formula & symmetry & system & method & mean nearest-neighbour distance [Å] & height difference between the highest and lowest nuclei in the film [Å] & shortest interatomic distance d_min [Å] \\
\hline
AlAsInP(010) slab & #9 & 4.1 Å thick film & GGA-PBEsol & 2.391 & 2.887 & 2.300 \\